low-density non-crystalline InGaZnO$_4$ (mass density 5.53 g/cm³), O atom (bonded to 2 Ga and 1 Zn; to 1 In, 2 Ga and 1 Zn without the defect; 3.38 Å from the defect) at interstitial H (charge -1; as H on metal; nearest metals In at 2.0 Å, In at 2.0 Å, Zn at 2.4 Å, Zn at 2.9 Å and In at 3.1 Å) by r²SCAN (remark: not checked against measurements; a learned potential made the glass; usually not the lowest form at this charge; without the cell's charged background, about 0.2 eV higher per unit of positive charge; with the core hole its sign may differ) -> initial-state O 1s binding-energy shift (relative to its element's mean in the defect-free film) -0.19 eV, initial-state O 1s binding-energy shift (relative to the same atom without the defect) -0.13 eV